Calculated properties

A neutral Se self-interstitial in Nb2Se3 (space group P-1, triclinic) (periodic cell with 30 atoms) was studied in GGA-PBE, where its displacement d_max of the most displaced host atom equals 1.013 Å.